First-principles data

When the Hf₃TiIn(001) surface (Cmcm, orthorhombic) (6.5 Å film) is calculated with r2SCAN+SOC (remark: doubtful: it includes the strain energy of another functional's geometry), the surface energy γ is 1.78 J/m².

When the (100) surface of Mg2CdZn2Se5 (Imm2) (4.1 Å film) is calculated with HISS, the calculated direct gap E_g,dir is 3.861 eV.

When the Ru₄Rh₃Ni(112̄0) surface (P6̄m2, hexagonal) (5.4 Å film) is calculated with GGA-PBEsol, the calculated bandgap energy is 0.00 eV.

When Zr₂IrPtSi₂ (Pmn2₁, orthorhombic) is calculated with optB88-vdW (remark: doubtful: it includes the strain energy of another functional's geometry), the formation energy from the elements is -1.08 eV atom⁻¹.